Simulation summary

MACE-MPA-0+D3(BJ) (machine-learned potential) predicts that Cd7HgS6Te2 (P3m1, No. 156) (-1% biaxial strain in the (0001) plane) has a volume of 27 Å³/atom.
GGA-PBEsol predicts that Co2PtSi6 (P-3m1) has a formation energy of -0.6 eV/atom.